1. VMn$_{2}$Fe (110) in No. 225: r2SCAN surface energy 2.0 J/m2